First-principles data

Q: What does r2SCAN meta-GGA give for Ba3In on amorphous Al2O3 (remark: a learned potential made the glass)?
A: The metal work function after separation from the dielectric is 2.325 eV.